DFT results

## orthorhombic ScTi₂As in Cmcm
MACE-MPA-0 (machine-learned potential) results
volume: 17.8 Å³ per atom

## tetragonal Ca₄AgO₅ in I4/m
DFT (r2SCAN) results
volume: 13.6 Å³ per atom